Mg2O3Zn (P3m1) | PBEsol | calculated smallest direct gap 1.930 eV
SrAl2HfO6 (I-42m) | MS2 | calculated smallest direct gap 3.478 eV
rock-salt NaF (Fm-3m), -2% biaxial strain in the (001) plane | GW (G0W0 from PBE) | calculated smallest direct gap 11.09 eV [observed: unstrained NaF (Fm-3m): band gap = 11.0 eV]
ordered Cs0.5Rb0.5Cl (P-3m1) | PBE | calculated smallest direct gap 5.029 eV
ordered Cs3SeI0.5Cl0.5 (P-6m2) | mBJ | calculated smallest direct gap 3.743 eV
H6PtRb2 (Fm-3m) | PBE | calculated smallest direct gap 4.057 eV
Ba2GaO6Ta (Fm-3m) | LDA | calculated smallest direct gap 3.807 eV
GaAl2BN4 (Cm) | PBE | calculated smallest direct gap 2.883 eV